Calculated properties

## Y₆PSe₃S₂ [No. 12]
r2SCAN results
daylight through a 10 nm film: 71 %
width of hyperbolic range: 0.34 eV
mean interband ε2 from 800 to 2500 nm: 19

## intermetallic EuPtCd [No. 62]
r2SCAN results
volume: 23 Å³/atom

## nickel aluminum boride Ni₃Al₂B₂ [No. 65]
r2SCAN results
electrons per atom (filled shells, Ni 3d): 8.8
band centre from the Fermi level (filled shells, Ni 3d): -2.79 eV
electrons per atom (filled shells, Al 3p): 2.3
band centre from the Fermi level (filled shells, Al 3p): -4.84 eV
electrons per atom (filled shells, B 2p): 2.7
band centre from the Fermi level (filled shells, B 2p): -6.10 eV

## Ca2Cu4AuAs3 [P-4m2]
r2SCAN results
absorption of a small sphere in water (400 to 700 nm): 18 μm²/μm³
absorption of a small sphere in water (700 to 1350 nm): 7.3 μm²/μm³

## potassium lanthanum titanium sulfide KLaTiS₄ [No. 11]
r²SCAN+rVV10 shifted to the HSE06 gap results
onset of direct absorption at 1 per μm: 3.25 eV
calculated onset above band gap: 0.22 eV
onset of direct absorption at 10 per μm: 3.48 eV
direct absorption at 589 nm: 0.00 per μm
efficiency of an ideal solar cell 0.5 μm thick by direct absorption: 2.5 %

## calcium tin sulfide CaSn₂S₅ [No. 59]
r²SCAN+rVV10 shifted to the HSE06 gap results
calculated onset above band gap: 0.07 eV
onset of direct absorption at 10 per μm: 3.44 eV
direct absorption at 589 nm: 0.00 per μm
efficiency of an ideal solar cell 0.5 μm thick by direct absorption: 16.1 %

## YAgAu3 [P21/m]
r2SCAN results
formation energy: -0.6 eV/atom

## Y₆Ge₂PSe₃ [No. 12]
r2SCAN results
field gradient Vzz (Ge): 0.62 ×10²¹ V/m²
field gradient's asymmetry (Ge): 0.58
quadrupole coupling size (Ge): 2.93 MHz
highest NQR line (Ge): 0.475 MHz
field gradient Vzz (P): -0.67 ×10²¹ V/m²
field gradient's asymmetry (P): 0.92

## Sr2SiO3Cl2 [I4/m]
r2SCAN results
hole mass (in the ab plane): 24 m_e
hole mass (along c): 2.4 m_e

## BaAgSbSe₃ [No. 15]
r²SCAN+rVV10 results
distance to the next valence band: 0.00 eV

## L21 Mn₂VSi
r2SCAN results
site moments (Mn): 0.87 μB
site moments (V): -0.64 μB

## intermetallic Pd₃PtBi₂ [No. 71]
r2SCAN results
reflectance (450 nm): 61 %
reflectance (550 nm): 65 %
reflectance (633 nm): 65 %
reflectance (650 nm): 65 %

## Ca₂ZnAsP [No. 36]
r2SCAN results
distance to the next valence band: 0.03 eV

## KHgPaCl6 [P-31c]
r²SCAN+rVV10 results
field gradient Vzz (Cl): 3.72 ×10²¹ V/m²
field gradient's asymmetry (Cl): 0.22
quadrupole coupling size (Cl): 7.34 MHz
highest NQR line (Cl): 3.70 MHz

## intermetallic Rh₆Ga₅Sn [No. 65]
r2SCAN results
field gradient Vzz (Sn): -6.89 ×10²¹ V/m²
field gradient's asymmetry (Sn): 0.02

## intermetallic YAg₄Au [No. 216]
r2SCAN results
volume: 19 Å³/atom

## VNi2Pt [I-4m2]
r2SCAN results
electrons per atom (filled shells, V 3d): 3.9
band centre from the Fermi level (filled shells, V 3d): -2.48 eV
electrons per atom (filled shells, Ni 3d): 8.8
band centre from the Fermi level (filled shells, Ni 3d): -1.94 eV
electrons per atom (filled shells, Pt 5d): 8.9
band centre from the Fermi level (filled shells, Pt 5d): -4.46 eV

## zirconium ruthenium phosphide ZrRu₆P₄ [No. 187]
r2SCAN results
plasma frequency: 2.87 eV
rms Fermi velocity: 3.34 ×10⁵ m/s
resistivity times mean free path: 22.0 ×10⁻¹⁶ Ω m²
lowest plasma frequency: 2.15 eV
highest plasma frequency: 3.93 eV
resistivity times mean free path along best axis: 12.4 ×10⁻¹⁶ Ω m²

## intermetallic PaPt₃ [No. 194]
r2SCAN results
states at the Fermi level per eV per atom of its element (Pa 6d): 0.38
states at the Fermi level per eV per atom of its element (Pa 5f): 0.69
states at the Fermi level per eV per atom of its element (Pt 5d): 0.12

## ZnInAlTe2Se2 [P1]
r²SCAN+rVV10 results
mean Bader basin volume (Zn): 15.9 Å³
mean Bader basin volume (In): 22.3 Å³
mean Bader basin volume (Al): 7.4 Å³
mean Bader basin volume (Te): 41.8 Å³
mean Bader basin volume (Se): 35.0 Å³

## Zr4NiZn [I422]
r2SCAN results
width of hyperbolic range: 0.00 eV
mean interband ε2 from 800 to 2500 nm: 56

## calcium magnesium palladium antimonide Ca₂MgPd₄Sb₃ [No. 115]
r2SCAN results
interband ε2 (3 eV): 8.4
interband ε2 (5 eV): 5.8

## NbCuZnGa [Pmmm]
r2SCAN results
elastic constant (C44): 84.8 GPa
elastic constant (C55): 97.3 GPa
elastic constant (C66): 114 GPa

## defect chalcopyrite mercury indium selenide
r²SCAN+rVV10 results
bulk over shear modulus: 2.13
longitudinal sound speed: 2.98 km/s
transverse sound speed: 1.60 km/s
mean sound speed: 1.79 km/s
Debye temperature: 174 K
minimum lattice thermal conductivity: 0.37 W/(m K)

## silver gold antimonide AgAuSb₄ [No. 10]
r²SCAN+rVV10 results
field gradient Vzz (Ag): 0.69 ×10²¹ V/m²
field gradient's asymmetry (Ag): 0.99

## potassium radium copper fluoride KRaCuF₆ [No. 149]
r2SCAN results
energy above hull: 63 meV/atom
cohesive energy: 4.06 eV/atom
density: 4.47 g/cm³
formation energy with spin-orbit coupling: -2.783 eV/atom

## zirconium gold phosphide Zr₂AuP [No. 166]
r2SCAN results
states at the Fermi level per eV per atom of its element (Zr 4d): 0.63
states at the Fermi level per eV per atom of its element (Au 5d): 0.095
states at the Fermi level per eV per atom of its element (P 3p): 0.041

## cesium rubidium thallium chloride CsRb₂TlCl₄ [No. 10]
r²SCAN+rVV10 results
formation energy: -2.0 eV/atom

## intermetallic FeNi₄Cu₂ [No. 12]
r2SCAN results
magnetic moment: 0.8 μB/atom

## tungsten manganese phosphide WMnP₂ [No. 194]
r2SCAN results
mean Bader basin volume (W): 14.0 Å³
mean Bader basin volume (Mn): 9.7 Å³
mean Bader basin volume (P): 16.1 Å³

## MgAm₂(BO₃)₂ [No. 12]
r2SCAN results
other spins edge below the valence band top: 4.56 eV
other spins edge above the conduction band bottom: 0.43 eV

## intermetallic Zr₃Pd₁₂Ag [No. 123]
r2SCAN results
reflectance (450 nm): 62 %
reflectance (550 nm): 63 %
reflectance (633 nm): 60 %
reflectance (650 nm): 59 %